Relaxed structures from a DFT study of Ti substituting for Si at the (211) twin boundary in C11b MoSi2

They can include metastable forms and reference structures, such as a clean host or a free molecule. Learned potentials proposed many of the starting structures, and made any amorphous part.

A periodic cell (Mo54Si107Ti), relaxed in r2SCAN with the first 27 atoms held:
162
Lattice="9.3072 3.9741 0 -2.8638 7.9482 0 0 0 25.7905" pbc="T T T"
Si 2.416 1.408 0
Mo 4.375 2.888 0
Si -0.39 4.099 0
Si 6.769 4.099 0
Si 4.564 5.382 0
Mo -0.637 6.862 0
Mo 6.523 6.862 0
Si 1.757 8.073 0
Si 6.712 9.357 0
Si 1.405 5.664 1.226
Si 8.564 5.664 1.226
Si 3.553 9.638 1.226
Mo 1.447 3.079 1.564
Mo 3.594 7.053 1.564
Mo 5.742 11.027 1.564
Si 3.587 4.451 1.991
Si -1.425 8.425 1.991
Si 5.735 8.425 1.991
Si 3.587 4.451 23.8
Si -1.425 8.425 23.8
Si 5.735 8.425 23.8
Mo 1.447 3.079 24.226
Mo 3.594 7.053 24.226
Mo 5.742 11.027 24.226
Si 1.405 5.664 24.564
Si 8.564 5.664 24.564
Si 3.553 9.638 24.564
Si 3.615 1.919 2.443
Si -1.397 5.894 2.443
Si 5.762 5.894 2.443
Mo 5.719 3.32 2.942
Mo 0.708 7.295 2.942
Mo 7.868 7.295 2.941
Si 0.693 4.713 3.422
Si 7.852 4.713 3.421
Si 2.84 8.687 3.423
Si 0.725 2.185 3.844
Si 2.872 6.158 3.845
Si 5.02 10.132 3.844
Mo 2.865 3.579 4.328
Mo -2.146 7.554 4.328
Mo 5.013 7.553 4.327
Si 5.007 4.989 4.825
Si -0.005 8.964 4.827
Si 7.155 8.963 4.825
Si 5.02 2.45 5.25
Si 0.01 6.425 5.25
Si 7.168 6.424 5.249
Mo 0.002 3.846 5.746
Mo 7.162 3.843 5.745
Mo 2.152 7.817 5.749
Si -0.001 1.266 6.209
Si 2.148 5.24 6.212
Si 4.295 9.212 6.211
Si 2.149 2.71 6.682
Si 4.297 6.679 6.679
Si 6.447 10.654 6.673
Mo 4.296 4.1 7.139
Mo -0.714 8.078 7.144
Mo 6.44 8.076 7.138
Si -0.717 5.495 7.641
Si 6.436 5.495 7.634
Si 1.427 9.464 7.632
Si -0.709 2.959 8.063
Si 6.448 2.953 8.061
Si 1.436 6.925 8.077
Mo 8.589 4.364 8.549
Mo 1.437 4.365 8.556
Mo 3.576 8.338 8.567
Si 1.42 1.795 9.034
Si 3.57 5.753 9.049
Si 5.72 9.739 9.035
Si 3.605 3.22 9.463
Si -1.408 7.205 9.464
Si 5.753 7.208 9.467
Mo -1.423 4.629 9.937
Mo 5.736 4.622 9.936
Mo 0.72 8.583 9.964
Si 7.83 6.032 10.425
Si 2.833 10 10.45
Si 0.671 6.051 10.518
Si 0.709 3.494 10.887
Si 7.856 3.495 10.887
Si 2.872 7.458 10.901
Mo 0.64 0.921 11.32
Mo 2.867 4.836 11.331
Mo 5.021 8.847 11.325
Si 2.878 2.266 11.666
Si 5.052 6.248 11.665
Si -2.124 6.272 11.65
Si -0.296 2.588 12.895
Si 4.693 3.812 12.896
Mo -0.073 5.056 12.895
Mo 7.068 5.059 12.895
Si 1.923 6.505 12.895
Si 6.842 7.837 12.896
Ti -0.309 7.86 12.896
Mo 2.123 9.042 12.895
Si 4.05 10.513 12.895
Si 2.877 2.267 14.125
Si 5.051 6.248 14.126
Si -2.126 6.272 14.14
Mo 0.639 0.921 14.471
Mo 2.866 4.836 14.459
Mo 5.02 8.847 14.465
Si 0.708 3.494 14.904
Si 7.855 3.495 14.903
Si 2.871 7.458 14.889
Si 0.67 6.051 15.272
Si 2.832 10 15.34
Si 7.829 6.032 15.366
Mo 0.719 8.583 15.826
Mo -1.424 4.629 15.853
Mo 5.734 4.622 15.854
Si 3.604 3.22 16.328
Si -1.409 7.205 16.326
Si 5.752 7.207 16.323
Si 3.569 5.753 16.741
Si 1.419 1.795 16.757
Si 5.719 9.738 16.755
Mo 1.436 4.365 17.234
Mo 8.588 4.364 17.241
Mo 3.575 8.338 17.223
Si -0.71 2.959 17.727
Si 6.447 2.953 17.729
Si 1.435 6.925 17.714
Si -0.718 5.495 18.149
Si 6.435 5.495 18.156
Si 1.427 9.464 18.159
Mo -0.715 8.078 18.647
Mo 4.295 4.1 18.651
Mo 6.439 8.076 18.652
Si 2.148 2.71 19.108
Si 4.296 6.679 19.112
Si 6.446 10.654 19.117
Si -0.002 1.266 19.581
Si 2.147 5.24 19.578
Si 4.295 9.212 19.58
Mo 0.001 3.846 20.044
Mo 7.162 3.843 20.045
Mo 2.151 7.817 20.041
Si 5.02 2.45 20.54
Si 0.009 6.425 20.54
Si 7.168 6.425 20.541
Si 5.006 4.989 20.965
Si -0.005 8.964 20.963
Si 7.155 8.964 20.965
Mo 2.865 3.579 21.463
Mo -2.146 7.554 21.463
Mo 5.013 7.553 21.463
Si 0.724 2.185 21.946
Si 2.872 6.158 21.946
Si 5.02 10.132 21.946
Si 0.693 4.713 22.368
Si 7.852 4.713 22.369
Si 2.84 8.687 22.367
Mo 5.719 3.32 22.849
Mo 0.708 7.295 22.848
Mo 7.868 7.295 22.849
Si 3.615 1.919 23.347
Si -1.397 5.894 23.347
Si 5.762 5.894 23.347

A periodic cell (Mo54Si107Ti), relaxed in r2SCAN with the first 27 atoms held:
162
Lattice="9.3072 3.9741 0 -2.8638 7.9482 0 0 0 25.7905" pbc="T T T"
Si 2.416 1.408 0
Mo 4.375 2.888 0
Si -0.39 4.099 0
Si 6.769 4.099 0
Si 4.564 5.382 0
Mo -0.637 6.862 0
Mo 6.523 6.862 0
Si 1.757 8.073 0
Si 6.712 9.357 0
Si 1.405 5.664 1.226
Si 8.564 5.664 1.226
Si 3.553 9.638 1.226
Mo 1.447 3.079 1.564
Mo 3.594 7.053 1.564
Mo 5.742 11.027 1.564
Si 3.587 4.451 1.991
Si -1.425 8.425 1.991
Si 5.735 8.425 1.991
Si 3.587 4.451 23.8
Si -1.425 8.425 23.8
Si 5.735 8.425 23.8
Mo 1.447 3.079 24.226
Mo 3.594 7.053 24.226
Mo 5.742 11.027 24.226
Si 1.405 5.664 24.564
Si 8.564 5.664 24.564
Si 3.553 9.638 24.564
Si 3.609 1.921 2.443
Si -1.403 5.895 2.442
Si 5.756 5.895 2.443
Mo 5.712 3.322 2.94
Mo 0.7 7.297 2.94
Mo 7.859 7.296 2.939
Si 0.684 4.716 3.419
Si 7.843 4.715 3.419
Si 2.831 8.69 3.42
Si 0.714 2.187 3.841
Si 2.862 6.163 3.842
Si 5.009 10.136 3.842
Mo 2.853 3.584 4.326
Mo -2.159 7.557 4.325
Mo 5.001 7.557 4.326
Si 4.991 4.994 4.825
Si -0.019 8.969 4.824
Si 7.141 8.968 4.821
Si 5.004 2.455 5.247
Si -0.007 6.431 5.247
Si 7.152 6.428 5.245
Mo -0.017 3.848 5.737
Mo 7.142 3.849 5.742
Mo 2.132 7.826 5.742
Si -0.021 1.27 6.205
Si 2.125 5.25 6.203
Si 4.274 9.222 6.209
Si 2.127 2.712 6.675
Si 4.274 6.692 6.674
Si 6.423 10.661 6.671
Mo 4.27 4.108 7.142
Mo -0.742 8.085 7.137
Mo 6.421 8.083 7.136
Si -0.747 5.502 7.625
Si 6.414 5.5 7.632
Si 1.401 9.484 7.638
Si -0.73 2.957 8.051
Si 6.419 2.963 8.066
Si 1.408 6.956 8.072
Mo 1.397 4.384 8.531
Mo 8.561 4.372 8.544
Mo 3.554 8.354 8.553
Si 3.55 5.778 9.017
Si 5.688 9.742 9.035
Si 1.409 1.798 9.063
Si 3.547 3.244 9.481
Si -1.446 7.204 9.451
Si 5.722 7.214 9.457
Mo -1.448 4.623 9.942
Mo 5.709 4.635 9.947
Mo 0.687 8.593 9.95
Si 0.658 6.046 10.425
Si 7.811 6.03 10.433
Si 2.76 10.011 10.477
Si 0.661 3.527 10.848
Si 7.833 3.492 10.88
Si 2.836 7.48 10.899
Mo 0.628 0.853 11.306
Mo 2.819 4.929 11.278
Mo 4.97 8.848 11.314
Si -2.152 6.251 11.657
Si 5.018 6.277 11.655
Ti 2.769 2.345 11.887
Si -0.309 7.809 12.81
Si 6.832 7.816 12.847
Si -0.253 2.569 12.886
Si 4.732 3.867 12.865
Mo -0.087 5.062 12.901
Mo 7.069 5.056 12.892
Si 1.881 6.534 12.91
Mo 2.103 9.009 12.944
Si 4.052 10.505 12.901
Si 5.053 6.245 14.114
Si -2.08 6.254 14.117
Si 2.962 2.229 14.282
Mo 0.757 0.893 14.433
Mo 2.854 4.826 14.445
Mo 5.028 8.83 14.455
Si 0.709 3.486 14.896
Si 7.907 3.489 14.879
Si 2.887 7.441 14.896
Si 7.862 6.014 15.323
Si 2.864 9.981 15.348
Si 0.719 6.007 15.361
Mo -1.396 4.619 15.847
Mo 5.757 4.608 15.835
Mo 0.77 8.566 15.906
Si -1.377 7.196 16.318
Si 5.779 7.195 16.315
Si 3.639 3.228 16.367
Si 3.598 5.745 16.74
Si 5.745 9.725 16.739
Si 1.455 1.774 16.757
Mo 1.46 4.351 17.238
Mo 8.619 4.36 17.213
Mo 3.612 8.324 17.229
Si -0.689 2.946 17.724
Si 6.476 2.946 17.727
Si 1.469 6.906 17.75
Si 6.457 5.485 18.146
Si -0.704 5.485 18.153
Si 1.454 9.456 18.173
Mo 6.462 8.066 18.646
Mo 4.318 4.094 18.659
Mo -0.701 8.063 18.658
Si 2.168 2.696 19.122
Si 4.318 6.672 19.114
Si 6.464 10.648 19.11
Si 0.017 1.257 19.579
Si 2.165 5.227 19.588
Si 4.314 9.204 19.581
Mo 0.018 3.836 20.043
Mo 7.18 3.839 20.038
Mo 2.169 7.81 20.048
Si 5.036 2.445 20.546
Si 0.021 6.417 20.544
Si 7.181 6.42 20.539
Si 5.022 4.986 20.971
Si 0.008 8.956 20.97
Si 7.166 8.958 20.964
Mo 2.877 3.573 21.466
Mo -2.137 7.548 21.464
Mo 5.024 7.549 21.463
Si 0.732 2.18 21.947
Si 2.881 6.154 21.95
Si 5.029 10.129 21.947
Si 0.699 4.709 22.369
Si 7.86 4.71 22.368
Si 2.849 8.684 22.371
Mo 5.727 3.32 22.848
Mo 0.714 7.293 22.849
Mo 7.873 7.293 22.847
Si 3.62 1.917 23.353
Si -1.392 5.891 23.35
Si 5.768 5.892 23.352

A periodic cell (Mo54Si107Ti), relaxed in r2SCAN with the first 27 atoms held:
162
Lattice="9.3072 3.9741 0 -2.8638 7.9482 0 0 0 25.7905" pbc="T T T"
Si 2.416 1.408 0
Mo 4.375 2.888 0
Si -0.39 4.099 0
Si 6.769 4.099 0
Si 4.564 5.382 0
Mo -0.637 6.862 0
Mo 6.523 6.862 0
Si 1.757 8.073 0
Si 6.712 9.357 0
Si 1.405 5.664 1.226
Si 8.564 5.664 1.226
Si 3.553 9.638 1.226
Mo 1.447 3.079 1.564
Mo 3.594 7.053 1.564
Mo 5.742 11.027 1.564
Si 3.587 4.451 1.991
Si -1.425 8.425 1.991
Si 5.735 8.425 1.991
Si 3.587 4.451 23.8
Si -1.425 8.425 23.8
Si 5.735 8.425 23.8
Mo 1.447 3.079 24.226
Mo 3.594 7.053 24.226
Mo 5.742 11.027 24.226
Si 1.405 5.664 24.564
Si 8.564 5.664 24.564
Si 3.553 9.638 24.564
Si 3.619 1.924 2.441
Si -1.393 5.897 2.443
Si 5.767 5.898 2.442
Mo 5.727 3.328 2.936
Mo 0.714 7.302 2.936
Mo 7.874 7.302 2.937
Si 0.699 4.721 3.424
Si 7.859 4.721 3.421
Si 2.846 8.693 3.424
Si 0.732 2.193 3.846
Si 2.879 6.164 3.843
Si 5.028 10.139 3.843
Mo 2.874 3.591 4.32
Mo -2.14 7.561 4.318
Mo 5.023 7.562 4.324
Si 5.017 5.003 4.822
Si 0.005 8.978 4.815
Si 7.167 8.974 4.824
Si 5.032 2.465 5.242
Si 7.18 6.436 5.249
Si 0.02 6.437 5.252
Mo 0.011 3.857 5.744
Mo 7.178 3.858 5.744
Mo 2.163 7.829 5.741
Si 0.013 1.282 6.207
Si 2.157 5.26 6.217
Si 4.31 9.226 6.205
Si 2.157 2.735 6.684
Si 4.31 6.694 6.678
Si 6.463 10.664 6.669
Mo 4.314 4.119 7.13
Mo -0.709 8.102 7.107
Mo 6.462 8.088 7.135
Si 6.45 5.51 7.634
Si 1.453 9.492 7.586
Si -0.686 5.511 7.655
Si -0.697 2.971 8.071
Si 6.468 2.974 8.059
Si 1.433 6.933 8.124
Mo 3.61 8.362 8.541
Mo 1.446 4.379 8.554
Mo 8.618 4.376 8.565
Si 1.441 1.827 9.044
Si 3.568 5.775 9.047
Si 5.727 9.745 9.044
Si -1.421 7.24 9.387
Si 3.63 3.261 9.457
Si 5.767 7.211 9.465
Mo 5.767 4.635 9.944
Mo 0.761 8.67 9.859
Mo -1.444 4.609 9.955
Si 2.855 10.016 10.429
Si 7.873 6.022 10.458
Ti 0.498 6.259 10.787
Si 7.901 3.493 10.908
Si 0.734 3.553 10.896
Si 2.867 7.469 10.857
Mo 0.762 0.895 11.344
Mo 2.903 4.861 11.348
Mo 4.999 8.837 11.325
Si 2.936 2.291 11.646
Si -2.088 6.258 11.707
Si 5.063 6.259 11.664
Si -0.26 2.526 12.893
Si 4.695 3.823 12.897
Mo 7.082 5.031 12.909
Si 1.945 6.487 12.923
Si 6.828 7.785 12.916
Mo 2.057 8.996 12.902
Si 4.018 10.49 12.886
Mo -0.081 4.996 13.013
Si -0.315 7.78 13.091
Si 2.87 2.256 14.118
Si -2.172 6.212 14.118
Si 5.02 6.22 14.122
Mo 0.679 0.858 14.488
Mo 2.836 4.821 14.483
Mo 4.963 8.808 14.469
Si 0.691 3.443 14.926
Si 7.847 3.462 14.897
Si 2.844 7.438 14.913
Si 7.819 5.999 15.348
Si 2.809 9.972 15.341
Si 0.666 5.994 15.36
Mo 5.717 4.595 15.849
Mo 0.703 8.561 15.835
Mo -1.446 4.598 15.861
Si 3.588 3.195 16.334
Si -1.436 7.17 16.336
Si 5.731 7.179 16.326
Si 1.408 1.755 16.76
Si 3.555 5.73 16.756
Si 5.699 9.707 16.751
Mo 1.417 4.336 17.244
Mo 8.571 4.34 17.24
Mo 3.559 8.315 17.238
Si -0.727 2.931 17.734
Si 6.433 2.932 17.731
Si 1.421 6.905 17.734
Si -0.738 5.471 18.162
Si 6.421 5.473 18.156
Si 1.411 9.444 18.161
Mo 4.28 4.079 18.655
Mo -0.729 8.054 18.656
Mo 6.426 8.054 18.656
Si 2.137 2.686 19.12
Si 4.285 6.661 19.118
Si 6.431 10.635 19.118
Si -0.013 1.247 19.584
Si 2.136 5.221 19.587
Si 4.283 9.196 19.584
Mo -0.008 3.828 20.047
Mo 7.151 3.828 20.047
Mo 2.14 7.801 20.047
Si 5.011 2.436 20.545
Si -0.001 6.409 20.546
Si 7.157 6.41 20.544
Si 4.998 4.977 20.968
Si -0.013 8.951 20.969
Si 7.145 8.951 20.968
Mo 2.858 3.568 21.465
Mo -2.153 7.542 21.465
Mo 5.005 7.542 21.466
Si 0.718 2.175 21.949
Si 2.866 6.149 21.95
Si 5.014 10.123 21.949
Si 0.687 4.705 22.371
Si 7.847 4.705 22.37
Si 2.835 8.679 22.371
Mo 5.714 3.314 22.848
Mo 0.703 7.288 22.848
Mo 7.862 7.288 22.848
Si 3.612 1.914 23.351
Si -1.4 5.888 23.35
Si 5.76 5.888 23.35

A periodic cell (Mo54Si107Ti), relaxed in r2SCAN with the first 27 atoms held:
162
Lattice="9.3072 3.9741 0 -2.8638 7.9482 0 0 0 25.7905" pbc="T T T"
Si 2.416 1.408 0
Mo 4.375 2.888 0
Si -0.39 4.099 0
Si 6.769 4.099 0
Si 4.564 5.382 0
Mo -0.637 6.862 0
Mo 6.523 6.862 0
Si 1.757 8.073 0
Si 6.712 9.357 0
Si 1.405 5.664 1.226
Si 8.564 5.664 1.226
Si 3.553 9.638 1.226
Mo 1.447 3.079 1.564
Mo 3.594 7.053 1.564
Mo 5.742 11.027 1.564
Si 3.587 4.451 1.991
Si -1.425 8.425 1.991
Si 5.735 8.425 1.991
Si 3.587 4.451 23.8
Si -1.425 8.425 23.8
Si 5.735 8.425 23.8
Mo 1.447 3.079 24.226
Mo 3.594 7.053 24.226
Mo 5.742 11.027 24.226
Si 1.405 5.664 24.564
Si 8.564 5.664 24.564
Si 3.553 9.638 24.564
Si 3.617 1.921 2.437
Si -1.399 5.894 2.443
Si 5.761 5.894 2.443
Mo 5.719 3.321 2.944
Mo 0.709 7.296 2.937
Mo 7.867 7.294 2.945
Si 0.692 4.712 3.418
Si 7.851 4.712 3.423
Si 2.839 8.688 3.424
Si 0.723 2.183 3.838
Si 2.87 6.16 3.844
Si 5.018 10.133 3.846
Mo 2.863 3.582 4.324
Mo -2.149 7.552 4.328
Mo 5.009 7.555 4.327
Si 5.006 4.991 4.827
Si -0.001 8.969 4.808
Si 7.144 8.967 4.827
Si 0.011 6.425 5.235
Si 7.16 6.423 5.249
Si 5.02 2.454 5.251
Mo -0.002 3.849 5.746
Mo 7.162 3.842 5.751
Mo 2.147 7.817 5.753
Si -0.008 1.275 6.199
Si 2.146 5.245 6.216
Si 4.294 9.214 6.214
Si 2.152 2.717 6.674
Si 4.291 6.68 6.677
Si 6.456 10.657 6.714
Mo 4.292 4.109 7.14
Mo -0.703 8.113 7.085
Mo 6.428 8.061 7.135
Si -0.708 5.434 7.589
Si 6.428 5.492 7.644
Si 1.434 9.483 7.631
Si -0.718 2.945 8.077
Si 6.442 2.954 8.067
Si 1.404 6.931 8.091
Mo 1.441 4.343 8.565
Mo 8.565 4.384 8.553
Mo 3.576 8.338 8.566
Si 3.568 5.761 9.049
Si 1.423 1.796 9.06
Si 5.696 9.707 9.074
Ti -1.37 7.162 9.391
Si 3.607 3.235 9.472
Si 5.74 7.189 9.478
Mo -1.434 4.586 9.982
Mo 5.734 4.615 9.962
Mo 0.751 8.63 9.959
Si 0.687 5.993 10.503
Si 7.837 6.012 10.464
Si 2.835 10.002 10.458
Si 0.716 3.477 10.92
Si 7.898 3.481 10.906
Si 2.856 7.463 10.914
Mo 2.841 4.868 11.332
Mo 4.975 8.82 11.348
Mo 0.708 0.903 11.352
Si 2.898 2.296 11.684
Si -2.12 6.236 11.691
Si 5.034 6.244 11.682
Si -0.264 2.547 12.914
Si 4.694 3.842 12.899
Mo -0.062 5.029 12.935
Mo 7.086 5.047 12.904
Si 1.877 6.535 12.908
Si -0.316 7.822 12.934
Si 6.842 7.809 12.897
Mo 2.071 9.026 12.903
Si 4.036 10.508 12.901
Si 2.887 2.278 14.127
Si -2.116 6.253 14.121
Si 5.046 6.252 14.125
Mo 0.705 0.884 14.484
Mo 2.856 4.861 14.466
Mo 5.001 8.834 14.467
Si 0.713 3.489 14.899
Si 7.873 3.487 14.896
Si 2.864 7.462 14.895
Si 7.844 6.021 15.349
Si 2.834 9.995 15.344
Si 0.683 6.021 15.35
Mo 5.74 4.62 15.847
Mo 0.728 8.593 15.844
Mo -1.423 4.622 15.853
Si 3.608 3.228 16.323
Si -1.406 7.198 16.329
Si 5.755 7.202 16.324
Si 3.576 5.756 16.747
Si 5.723 9.73 16.749
Si 1.428 1.782 16.752
Mo 1.436 4.362 17.234
Mo 8.592 4.362 17.236
Mo 3.581 8.336 17.232
Si -0.709 2.952 17.73
Si 6.452 2.952 17.728
Si 1.44 6.926 17.729
Si -0.721 5.491 18.155
Si 6.438 5.492 18.154
Si 1.427 9.465 18.153
Mo 4.295 4.098 18.652
Mo -0.715 8.072 18.654
Mo 6.442 8.072 18.654
Si 2.152 2.703 19.115
Si 4.299 6.678 19.114
Si 6.447 10.651 19.115
Si 0.001 1.262 19.581
Si 2.149 5.237 19.581
Si 4.296 9.211 19.581
Mo 0.004 3.842 20.044
Mo 7.163 3.841 20.044
Mo 2.152 7.816 20.044
Si 5.021 2.449 20.541
Si 0.01 6.422 20.542
Si 7.169 6.423 20.541
Si 5.008 4.988 20.965
Si -0.004 8.962 20.966
Si 7.155 8.962 20.966
Mo 2.866 3.578 21.464
Mo -2.145 7.552 21.464
Mo 5.014 7.552 21.464
Si 0.725 2.183 21.947
Si 2.873 6.157 21.947
Si 5.02 10.131 21.947
Si 0.693 4.712 22.369
Si 7.852 4.712 22.369
Si 2.841 8.686 22.369
Mo 5.72 3.32 22.849
Mo 0.708 7.294 22.849
Mo 7.868 7.294 22.849
Si 3.615 1.919 23.348
Si -1.397 5.893 23.348
Si 5.763 5.893 23.348

A periodic cell (Mo54Si107Ti), relaxed in r2SCAN with the first 27 atoms held:
162
Lattice="9.3072 3.9741 0 -2.8638 7.9482 0 0 0 25.7905" pbc="T T T"
Si 2.416 1.408 0
Mo 4.375 2.888 0
Si -0.39 4.099 0
Si 6.769 4.099 0
Si 4.564 5.382 0
Mo -0.637 6.862 0
Mo 6.523 6.862 0
Si 1.757 8.073 0
Si 6.712 9.357 0
Si 1.405 5.664 1.226
Si 8.564 5.664 1.226
Si 3.553 9.638 1.226
Mo 1.447 3.079 1.564
Mo 3.594 7.053 1.564
Mo 5.742 11.027 1.564
Si 3.587 4.451 1.991
Si -1.425 8.425 1.991
Si 5.735 8.425 1.991
Si 3.587 4.451 23.8
Si -1.425 8.425 23.8
Si 5.735 8.425 23.8
Mo 1.447 3.079 24.226
Mo 3.594 7.053 24.226
Mo 5.742 11.027 24.226
Si 1.405 5.664 24.564
Si 8.564 5.664 24.564
Si 3.553 9.638 24.564
Si 3.618 1.919 2.441
Si -1.393 5.894 2.441
Si 5.768 5.894 2.437
Mo 5.725 3.322 2.939
Mo 0.713 7.296 2.942
Mo 7.873 7.296 2.941
Si 0.698 4.714 3.422
Si 7.859 4.715 3.42
Si 2.846 8.686 3.421
Si 0.731 2.186 3.845
Si 2.878 6.158 3.844
Si 5.03 10.135 3.839
Mo 2.874 3.579 4.328
Mo -2.137 7.554 4.328
Mo 5.024 7.554 4.321
Si 5.019 4.989 4.818
Si 0.005 8.963 4.827
Si 7.166 8.965 4.827
Si 5.034 2.449 5.24
Si 7.181 6.427 5.25
Si 0.019 6.426 5.252
Mo 0.015 3.847 5.747
Mo 7.176 3.848 5.741
Mo 2.163 7.816 5.747
Si 0.015 1.267 6.214
Si 2.153 5.242 6.213
Si 4.317 9.219 6.191
Si 2.16 2.706 6.68
Si 4.321 6.682 6.655
Si 6.465 10.659 6.679
Mo 4.309 4.104 7.134
Mo -0.699 8.076 7.143
Mo 6.462 8.073 7.144
Si -0.701 5.5 7.644
Si 6.46 5.5 7.643
Si 1.441 9.48 7.62
Si -0.692 2.959 8.066
Si 6.475 2.965 8.056
Si 1.469 6.934 8.102
Mo 3.625 8.379 8.489
Mo 1.441 4.355 8.56
Mo 8.615 4.374 8.564
Si 3.63 5.683 8.98
Si 5.751 9.748 9.04
Si 1.441 1.791 9.052
Si 3.626 3.213 9.483
Si -1.393 7.208 9.472
Si 5.745 7.209 9.494
Mo 5.778 4.598 9.94
Mo 0.724 8.622 9.931
Mo -1.395 4.632 9.95
Si 0.677 6.003 10.503
Si 7.858 6.029 10.451
Si 2.847 9.993 10.479
Ti 2.914 7.388 10.745
Si 0.726 3.485 10.914
Si 7.892 3.493 10.908
Mo 0.723 0.886 11.344
Mo 5.042 8.859 11.35
Mo 2.878 4.829 11.371
Si 2.912 2.272 11.683
Si 5.083 6.225 11.688
Si -2.098 6.259 11.68
Si -0.272 2.556 12.893
Mo -0.097 5.039 12.938
Mo 7.065 5.063 12.904
Si 1.86 6.551 12.863
Mo 2.057 9.043 12.924
Si 4.021 10.52 12.891
Si 4.688 3.835 12.983
Si -0.335 7.813 12.972
Si 6.837 7.813 12.965
Si 2.858 2.279 14.131
Si -2.156 6.256 14.128
Si 4.988 6.255 14.144
Mo 0.67 0.889 14.477
Mo 2.809 4.861 14.473
Mo 4.965 8.843 14.473
Si 0.677 3.485 14.905
Si 7.841 3.493 14.9
Si 2.819 7.464 14.891
Si 0.657 6.023 15.353
Si 7.815 6.024 15.352
Si 2.803 9.996 15.354
Mo -1.456 4.62 15.844
Mo 5.708 4.621 15.844
Mo 0.695 8.595 15.854
Si 3.574 3.228 16.33
Si -1.436 7.201 16.331
Si 5.723 7.204 16.332
Si 1.399 1.783 16.754
Si 3.545 5.757 16.753
Si 5.693 9.732 16.751
Mo 1.405 4.362 17.239
Mo 8.565 4.363 17.238
Mo 3.554 8.335 17.236
Si -0.733 2.953 17.732
Si 6.426 2.953 17.732
Si 1.414 6.927 17.733
Si -0.745 5.492 18.158
Si 6.415 5.492 18.158
Si 1.404 9.466 18.159
Mo 4.274 4.099 18.653
Mo -0.738 8.072 18.655
Mo 6.422 8.073 18.654
Si 2.131 2.704 19.118
Si 4.279 6.678 19.117
Si 6.427 10.652 19.117
Si -0.018 1.263 19.584
Si 2.13 5.237 19.584
Si 4.277 9.211 19.583
Mo -0.013 3.842 20.046
Mo 7.146 3.842 20.046
Mo 2.135 7.816 20.046
Si 5.006 2.449 20.544
Si -0.005 6.422 20.544
Si 7.154 6.423 20.544
Si 4.994 4.988 20.968
Si -0.017 8.962 20.968
Si 7.142 8.962 20.968
Mo 2.855 3.578 21.464
Mo -2.157 7.552 21.465
Mo 5.003 7.552 21.464
Si 0.715 2.183 21.949
Si 2.863 6.157 21.949
Si 5.011 10.131 21.948
Si 0.685 4.712 22.371
Si 7.844 4.712 22.371
Si 2.833 8.686 22.371
Mo 5.713 3.319 22.849
Mo 0.701 7.293 22.849
Mo 7.861 7.293 22.849
Si 3.61 1.918 23.349
Si -1.402 5.893 23.348
Si 5.758 5.892 23.348
